Computed values

formula  space group  functional  remark  magnetic moment per atom [μ_B/atom]
AgCrP2Se6  C2  r²SCAN+rVV10  the magnetic order is undecided  0.30
ilmenite-type MnGeO3  R-3  r²SCAN+U  -  0.00
orthorhombic NiCuSb2  Pmma  r2SCAN meta-GGA  -  0.00
tetragonal ThFeCo4Si3  P4/mmm  r2SCAN meta-GGA  -  0.00
hexagonal Sc2Mn3Si  P63/mmc  r2SCAN meta-GGA  -  0.47
orthorhombic La2Ni2Ag  Cmmm  r2SCAN meta-GGA  -  0.00
Gd2Si4CN6  P21/c  r2SCAN meta-GGA  the magnetic order is undecided  0.00
La2NiS  Cmcm  r²SCAN+rVV10  -  0.00
trigonal La3IrSi6O18  P3  r2SCAN meta-GGA  -  0.00
rhombohedral Zn2FeAlTi2(PO4)6  R3  r²SCAN+U  the magnetic order is undecided  0.14
CaMgSb  I4/mmm  r²SCAN+rVV10  -  0.00
monoclinic CaBi2O4  C2/c  r2SCAN meta-GGA  -  0.00
orthorhombic Sc2Ge  Pnma  r²SCAN+rVV10  -  0.00
Sr4Mo3O10  I4/mmm  r2SCAN meta-GGA  -  0.00
orthorhombic LaNiIn4  Cmcm  r2SCAN meta-GGA  -  0.00
monoclinic OsSbTe  P21/c  r²SCAN+rVV10  -  0.00
orthorhombic Rh8Zn5B4  Cmmm  r2SCAN meta-GGA  -  0.00
tetragonal HfTaC2  P4/mmm  r2SCAN meta-GGA  -  0.00
monoclinic La2O2(SO4)  C2/c  r²SCAN+rVV10  -  0.00
InTaO4  C2/m  HSE06 hybrid DFT  -  0.00
tetragonal NiZnGa4  I4/mcm  DFT (PBEsol)  -  0.00
orthorhombic Hf3Ni5  Cmcm  r2SCAN meta-GGA  -  0.00
tetragonal Mn4Co5Ga  P4/mmm  r²SCAN+rVV10  -  0.00
trigonal TbGaI  P-3m1  r²SCAN+D4  4f moments left out  0.00
tetragonal MnPd4  I4/m  r2SCAN meta-GGA  -  0.00
hexagonal Ti2Al3C4  P63/mmc  r2SCAN meta-GGA  -  0.00
triclinic FePd15Se32  P-1  r2SCAN meta-GGA  the magnetic order is undecided  0.04
rhombohedral Bi6MoO12  R-3  r2SCAN meta-GGA  -  0.00
orthorhombic Hf2Ti3Ga4  Cmcm  r2SCAN meta-GGA  the magnetic order is undecided  0.00
monoclinic PbBiVO5  C2/m  r2SCAN meta-GGA  -  0.00
Ti2Cu3  I4/mmm  r2SCAN meta-GGA  the magnetic order is undecided  0.00
FeNiP  P-62m  r2SCAN meta-GGA  -  0.00